Calculated properties

Formula; Method; Remark; Result
substitutional SH on the Te site in a freestanding 2H-MoTe₂ monolayer; r2SCAN+rVV10; not checked against measurements; formation energy when neutral (from α-S, H2 gas and solid Te) -0.19 eV
Se site substituted by O₂ in free-standing 2D 1T-ZrSe₂; HSE06; "depends on the cell's size; the same atoms are lower as another defect; not checked against measurements"; formation energy when neutral (from O2 gas and solid Se) -4.04 eV
single Ag atom adsorbed on a suspended 2H-WS₂ monolayer; HSE06; not checked against measurements; formation energy when neutral (from fcc Ag) 2.15 eV
palladium atom replacing molybdenum in a free-standing 2H-MoS₂ monolayer; HSE06; "a hybrid suits the metal reservoir poorly; a lower bound, as the guest's own compounds aren't counted; not checked against measurements"; "formation energy when neutral (Mo-rich, with Pd from fcc Pd) 5.36 eV; formation energy when neutral (S-rich, with Pd from fcc Pd) 2.44 eV"
Cl on Se's site beside Cl on Se's site in the same plane in free-standing monolayer 2H-WSe2; r2SCAN+rVV10; not checked against measurements; formation energy when neutral (from Cl2 gas and solid Se) 1.80 eV
nickel atom replacing selenium in a free-standing InSe monolayer; HSE06; "the same atoms are lower as another defect; a hybrid suits the metal reservoir poorly; not checked against measurements"; formation energy when neutral (from fcc Ni and solid Se) 3.48 eV
Ti on Mo's site beside a vacancy of Se in free-standing monolayer 2H-MoSe2; r2SCAN+rVV10; "a lower bound, as the guest's own compounds aren't counted; not checked against measurements"; "formation energy when neutral (Mo-rich, with Ti from hcp Ti) 1.07 eV; formation energy when neutral (Se-rich, with Ti from hcp Ti) 0.05 eV"
Ti on an outer site of S in free-standing monolayer TiS3; HSE06; not checked against measurements; "formation energy when neutral (from hcp Ti and α-S) -0.65 eV; formation energy when neutral (Ti-rich) -2.14 eV; formation energy when neutral (S-rich) 3.83 eV"
Cl on Se's site in free-standing monolayer 1T-SnSe2; rev-vdW-DF2; "depends on the cell's size; not checked against measurements"; formation energy when neutral (from Cl2 gas and solid Se) -1.11 eV
Ga on N's site in free-standing monolayer h-BN; HSE06; "depends on the cell's size; not checked against measurements"; formation energy when neutral (from solid Ga and N2 gas) 8.76 eV